DD-r2SCAN predicts that C on N's site next to Zr on Al's site in wurtzite AlN [P63mc] (in its lowest form at each charge) (remark: not checked against measurements) has an algebraically smallest eigenvalue of Pij, the elastic dipole tensor, in the 0 charge state (positive if the crystal expands) of 9.7 eV, an intermediate principal elastic dipole component, charge 0 (sign convention: positive = expansive) of 20.0 eV and a highest principal component of the elastic dipole tensor, P_max (charge state 0, positive for expansion of the host) of 20.0 eV.
rev-vdW-DF2 predicts that the reaction AlH(acac)* → Al(acac)* + H* on Al/Cu-terminated θ-CuAl2(101) (acac: acetylacetonate) (remark: this method missed its lab check) has a forward barrier Ea,fwd, referenced to the adsorbed reactant of 0.75 eV.
transition-state theory on RPBE//r2SCAN+rVV10 predicts that the reaction Y-O-H* + ZrCl4 → Y-O-ZrCl3* + HCl (next cycle's ligand exchange; following O-H* + YCp3 → O-Y(C5H5)2* + CpH and then O-Y(C5H5)2* + H2O → O-Y(C5H5)(OH)* + CpH and then O-Y(C5H5)(OH)* + H2O → O-Y(OH)2* + CpH; the grafted Y is bonded to three O and one OH of the surface) on (101) face of α-cristobalite (SiO2) bearing 4.9 single silanols (≡Si–OH) per square nanometre (calculated in a cell of 1.63 square nanometers) (remark: r2SCAN+rVV10 missed its lab check on barriers; a surface group had already gained or lost an atom, unlike in the equation; the products lie above the transition state; the starting fragment isn't quite the equation's) has a base-10 logarithm of the forward reaction rate constant (s⁻¹) from the adsorbed complex at 100 °C of -1.0, a base-10 logarithm of the forward reaction rate constant (s⁻¹) from the adsorbed complex at 200 °C of 1.8, a base-10 logarithm of the forward reaction rate constant (s⁻¹) from the adsorbed complex at 300 °C of 3.7 and a base-10 logarithm of the forward reaction rate constant (s⁻¹) from the adsorbed complex at 400 °C of 5.0.
TASK gives substitutional S on the O site near the interface of amorphous HfO2 on monolayer WS2 (at a depth of 6.0 Å in amorphous HfO2 from interface 1, 3-fold coordinated by Hf) (remark: one site in one model; shallow levels aren't counted) an equilibrium charge state at EF = E_VBM of monolayer WS2 of 2 e and an energetically most favourable defect charge with the Fermi level at the CB edge of a single WS2 layer of 0.00 e.
HISS gives V_O with 2 added F near the a-HfO2/a-SiO2 interface (z = 2.7 Å into amorphous HfO2, with z = 0 at interface 1) (remark: one site in one model; a metastable level in HSE06; involves a charge at which the stack's own anions bond to each other; the same calculation in HSE06 missed its lab check) a Fermi level above the amorphous HfO2 VBM at which charge states +2 and +1 have equal formation energy of 2.93 eV.
ωB97M-V/SMD//B3LYP-D4 predicts that the third intermediate in the aqueous cleavage of the B-N bond of B(NH2)2-NHB(NH2)2 (a cluster model of boron nitride) by water (3 further explicit waters, in pure water, associative path; at this point: adduct) has a bond order (Wiberg) of the B–N linkage to the departing fragment of 0.58, a net atomic charge of the boron centre from intrinsic atomic orbitals of 0.77 e, a leaving-nitrogen IAO charge of -0.70 e and a WBI(B–O, new bond) of 0.80.
r2SCAN meta-GGA gives a free-standing [110] NW (diameter 0.45 nm) of OsAl [Pm-3m, cubic] (longitudinal transport at 300 K, one 5-atom Al3Os2 unit per period) (remark: not checked against measurements; partly reconstructed from the ideal cut; magnetic here, unlike the bulk, perhaps spuriously) a ballistic conductance for a Fermi level shift of -0.2 eV of 1.98 G₀, a ballistic conductance for a Fermi level shift of -0.1 eV of 1.06 G₀, a ballistic conductance for a Fermi level shift of +0.1 eV of 1.10 G₀ and a ballistic conductance for a Fermi level shift of +0.2 eV of 2.10 G₀.
r2SCAN on HSE06 geometries predicts that an Ir(Hf) center in monoclinic hafnium oxide (charge +2, spin 3/2, about C1 symmetry, nucleus: O with 1 Ir at 1.88 Å and 2 Hf at 2.29 to 2.33 Å, 1.88 Å from the atom with the most spin) (remark: the ground state is unsure) has a ¹⁷O NQCC of -5.03 MHz and a site spin magnetisation (Voronoi-cell integration) of 0.353 electrons.
rev-vdW-DF2 gives the reaction MoF2* + H* → MoF* + HF* on Si-terminated Mo5Si3(110) (remark: this method missed its lab check; the saddle is only one stage's, and another may be higher; DFT didn't follow the whole path) an activation barrier from reactants adsorbed at infinite separation of 1.19 eV.
r2SCAN ΔSCF on r2SCAN+rVV10 geometries predicts that a C atom (in C5HF6O2; bonded to H and 2 C) of reacted hexafluoroacetylacetone (enol) (split into C5HF6O2 (on Ga and N) and H (on N)) on pristine GaN (10-10) facet (1.01 nm⁻² coverage) (remark: its lab check passed, but had no case like this; other products may be lower) has a binding energy Eb of the carbon 1s level with respect to the vacuum level of the surface without adsorbates (calibrated to one measured line) of 289.37 eV.
LAK on r2SCAN geometries predicts that W-doped cubic SrTiO3 (Pm-3m) with 12.5% of the Ti sites substituted (2.1×10²¹ cm⁻³) (neutral dopants in a periodic supercell, undoped r2SCAN lattice parameters, without SOC) (remark: the same calculation in HSE06 missed its lab check) has a rigid-band conductivity effective mass of the pure host at the same free-electron density of 0.891 m_0 and a rigid-band unscreened plasma energy of the pristine host at equal electron density of 2.55 eV.
HSE06 hybrid DFT gives a near-interface Si vacancy with added H at Si4O5N2 on Si(001) (3.4 Å on the silicon side of interface no. 1) (remark: one site in one model; a nearby site is lower; a lower state of another sort isn't counted; a broken-symmetry spin state; not checked against measurements) an energy required to remove the H atom to a free neutral atom at fixed defect charge 0 of 3.28 eV and an energy gained on binding a free hydrogen atom when the Fermi level lies at silicon mid-gap of 3.28 eV.
HSE06 hybrid DFT gives Mg on Sc's site next to a vacancy of Sc in cubic Sc2O3 [Ia-3] (in its lowest form at each charge) (remark: the spin is unsure; not checked against measurements) a defect relaxation volume for q = 0 of 2.5 Å3, a lowest (most negative or least positive) strain derivative of the formation energy among defect orientations, (001) biaxial tension, q = 0 of -61 meV/%, a maximum dE_f/dε over defect orientations for biaxial tensile strain in the (001) plane, charge state 0 of 12 meV/%, a strain sensitivity of the defect formation energy under [110] uniaxial tensile stress, signed minimum over orientations (q = 0) of -76 meV/% and a rate of change of the formation energy with uniaxial-stress tensile strain along [110], q = 0, highest value over orientations of 85 meV/%.
RPBE//rev-vdW-DF2 predicts that the surface reaction CH2CCHCCH_ads → CHCCHCCH_ads + H_ads on single-crystal Ir(100) (remark: not checked against measurements) has a reaction energy with each species adsorbed separately of 0.02 eV.
HSE06 on r2SCAN+rVV10 geometries gives perovskite-phase BaZrO3 with Ga occupying 1 of the Zr sites and F occupying 1 of the O sites in 8 formula units (lowest-energy config. found, stress σ = 0, s.g. P4) (remark: not checked against measurements) a calculated bandgap energy of 4.71 eV.
r2SCAN meta-GGA predicts that BAs [F-43m] (in biaxial tension in (100), equal strains in the plane, free along its normal) has a length of the most stretched B–As bond at 0% biaxial strain of 2.072 Å, a length of the most stretched B–As bond at 0.8% biaxial strain of 2.081 Å, a length of the most stretched B–As bond at 2% biaxial strain of 2.094 Å, a length of the most stretched B–As bond at 4% biaxial strain of 2.116 Å, a length of the most stretched B–As bond at 6% biaxial strain of 2.138 Å and a length of the most stretched B–As bond at 8% biaxial strain of 2.160 Å.
r2SCAN+rVV10 on rev-vdW-DF2 geometries gives an ordered monolayer of the phosphonic acid C18H39O3P (R-PO(OH)2 → RPO3H* + ½ H2, R = octadecyl) on bare (110)-oriented niobium surface (3.72 molecules/nm², 2 per cell) (remark: this kind of calculation missed its lab check; such changes were mostly too negative) a coating-induced work function change of -2.16 eV.
transition-state theory with Eckart tunneling on ωB97M-V//ωB97X-D3(BJ) gives the gas-phase protolysis W(CH3)6 + HBr → W(CH3)5Br + CH4 (remark: this method missed its lab check on rates) a log10 of the high-pressure-limit rate constant (cm³ molecule⁻¹ s⁻¹) at 100 °C of -19.3, a log10 of the high-pressure-limit rate constant (cm³ molecule⁻¹ s⁻¹) at 200 °C of -18.3, a log10 of the high-pressure-limit rate constant (cm³ molecule⁻¹ s⁻¹) at 300 °C of -17.5 and a log10 of the high-pressure-limit rate constant (cm³ molecule⁻¹ s⁻¹) at 400 °C of -17.0.
r2SCAN+rVV10 on rescaled rev-vdW-DF2 geometries gives H_Mo in Mo(100) (site depth 4.6 Å) (H off-centre in the vacancy, vacancy formation energy included) (remark: the same calculation in rev-vdW-DF2 missed its lab check on pure metals) a replacement energy of Mo by H, with ½ H2(g) as the H source and solid Mo as the Mo reservoir of 3.12 eV.
r2SCAN meta-GGA gives a free-standing [110] NW (diameter 0.48 nm) of zirconium trialuminide [I4/mmm, tetragonal] (Strukturbericht D0₂₃, 6 atoms per translational repeat, stoichiometry Al4Zr2) (remark: not checked against measurements; magnetic here, unlike the bulk, perhaps spuriously) an energy per atom relative to the bulk crystal at 0 K (excess atoms referenced to Zr metal) of 1.688 eV per atom and an excess energy per unit nominal surface area at 0 K with metallic zirconium as the reference for surplus atoms of 1.90 J/m^2.
r2SCAN+rVV10 predicts that a Si atom (bonded to 4 Br, and to N of the surface) of intact adsorbed SiBr4 on pristine TiN (100) facet (0.86 nm⁻² coverage) (remark: partly dissociated, with a bond stretched by over 18%; at best metastable, as a reacted form is lower) has a length of the Si–Br bond of 2.67 Å, a d(Si–N_surf) of 1.88 Å and a vertical distance above the highest heavy atom of the adsorbate-free surface of 2.3 Å.
r2SCAN-D4//ωB97X-D3(BJ) predicts that the gas-phase protolysis Ta(CH3O)(CH3)3Cl + CH3OH → Ta(CH3O)2(CH3)3 + HCl (remark: the same calculation in ωB97M-V missed its lab check on activation energies; the saddle lies below the separated products) has a Δ‡H at 298 K (singlet PES, referenced to separated reactants) of 1.8 kJ mol⁻¹.
HSE06 on r2SCAN geometries predicts that an O vacancy holding one H (charge 0; as H on metal; the missing O was bonded to 2 In and 2 Zn; nearest metals Zn at 1.8 Å, In at 2.1 Å, Zn at 2.5 Å, In at 2.5 Å and Zn at 3.7 Å) in amorphous In-Ga-Zn-O (In:Ga:Zn = 3:1:1) (remark: not checked against measurements; a learned potential made the glass; it may ionize in a larger cell; this form is never the stable one in HSE06) has a standard deviation of the complete electron paramagnetic resonance line shape from hyperfine coupling to indium, gallium and hydrogen nuclei of 152.3 mT, a standard deviation of the full EPR spectrum due to In, Ga and H hyperfine splittings excluding the largest-contributing nucleus of 23.1 mT and a participation ratio P of the spin distribution (~170-atom cell, whole cell = 1) of 0.021.
r2SCAN+rVV10//rev-vdW-DF2 predicts that Ru(CO)2 adsorbed on Al-terminated RuAl(100) precovered with 16.7 O per nm² (1.07 nm² cell) (remark: the same calculation in rev-vdW-DF2 missed its lab check on clean surfaces; the surface itself rearranges; the layer rearranges into a lower form than its reference; the layer has a lower arrangement that the search missed) has a formation energy relative to Ru(s), CH4(g), H2O(g) and H2(g) of 3.91 eV.
r2SCAN meta-GGA predicts that Ta_Si at the C core of the vacancy-type Frank partial in silicon carbide [P6_3mc, hexagonal] (4H polytype, b = 1/4[0001], line direction ⟨11-20⟩, fault plane (0001), lowest-energy core found, one defect every 12.3 Å along the line) (remark: this method missed its lab check in Si) has a defect–dislocation binding energy at EF = EV + 0.57 eV, positive for attraction of 1.98 eV and a defect–dislocation binding energy at EF = EV + 1.74 eV, positive for attraction of 2.30 eV.
DFT (PBEsol) predicts that polar orthorhombic (Pca21) HfO2 with Sc on 12.5% of the cation sites and W on 6.25% of the cation sites (stress-free, one quasi-random Hf26Sc4W2O64 cell, single domain, axis 1 the long one and 3 along the polarization as counted from fluorite) (remark: not checked against measurements) has an elastic modulus C11 of 334 GPa, an elastic modulus C22 of 368 GPa, an elastic modulus C33 of 370 GPa, an elastic modulus C23 of 119 GPa, an elastic modulus C13 of 96 GPa and an elastic modulus C12 of 125 GPa.
PBEsol (partly with r2SCAN force constants) + T-matrix and Boltzmann transport gives a W(C) center in diamond (carbon) (W relaxes away from the ideal site, net defect charge +2, phonon scattering by carriers not included) (remark: the same calculation in r2SCAN missed its lab check on dopants that give free carriers; rough, as it's largely extrapolated to long waves; from a small supercell, whose images affect the defect strongly) a phononic thermal conductivity at 300 K with 1 × 10²¹ defects per cubic centimetre of 72.6 W/(m K).
HSE06 hybrid DFT gives wurtzite ZnO with cerium substituted on 4.17% of cation sites and a compensating cation-vacancy concentration of 4.17% of cation sites (fully relaxed Zn44Ce2O48 supercell, one special quasi-random structure) (remark: not checked against measurements) a static relative permittivity εr normal to c at constant strain of 10.05 and a static k value along c at fixed strain of 10.88.
PBEsol on HSE06 geometries predicts that Al(Zr)-Ta(Zr) in m-zirconia (charge -1, spin 1/2, about C1 symmetry, nucleus: O with 3 Zr at 2.14 to 2.26 Å and 1 Ta at 2.21 Å, 2.21 Å from the atom with the most spin) has an isotropic ¹⁷O hyperfine constant A_iso of 2.90 MHz, a ¹⁷O anisotropic hfi parameter (A∥ − a)/2 of -1.82 MHz, a ¹⁷O NQCC of -1.49 MHz and a site spin magnetisation (Voronoi-cell integration) of 0.033 electrons.
r2SCAN ΔSCF gives an In atom (neighbours O at 2.06, 2.15, 2.23, 2.23 and 2.39 Å; H at 1.83 Å; nearest metal Zn at 3.03 Å; 1.83 Å from the defect) at interstitial H (charge -1; as H on metal; nearest metals In at 1.8 Å, In at 2.1 Å, Zn at 2.2 Å, Zn at 2.4 Å and Zn at 3.2 Å) in amorphous In-Ga-Zn-O (In:Ga:Zn = 1:1:4) (remark: not checked against measurements; a learned potential made the glass; usually not the lowest form at this charge; without the cell's charged background, about 0.2 eV higher per unit of positive charge) an In 3d XPS binding energy shift vs. the mean over In atoms in the defect-free film of -0.26 eV.
r2SCAN+rVV10 on rev-vdW-DF2 geometries predicts that an ordered monolayer of the phosphonic acid C18H39O3P (R-PO(OH)2 → RPO3H* + H*, R = octadecyl, H* on a surface anion) on clean hexagonal La2O3(0001) (4.99 molecules/nm², 2 per cell) (remark: not checked against measurements; protons moved, so the layer isn't quite the equation's product; includes a rearrangement of the surface) has a monolayer formation energy per molecule from the uncoated substrate and the vapor (negative values favorable) of -4.02 eV.
DFT (PBEsol) predicts that a perovskite SrTiO3/CaTiO3 (110) superlattice (cation planes per layer: 2 and 2 alternating, stress: 0, space group: P-1, axes: pseudocubic, a ≤ b) (remark: the same calculation in r2SCAN+rVV10 missed its lab check; omits the quantum motion that keeps real SrTiO3 non-polar) has a soft-mode frequency along the a axis of 33 1/cm, a soft-mode frequency along the b axis of 33 1/cm, a frequency of the soft mode polarized along c of 93 1/cm, a Δε_soft/ε_ion along a of 0.20, a proportion of the ionic dielectric response along b arising from the soft phonon of 0.96 and a soft-mode share of the c-axis lattice permittivity of 0.10.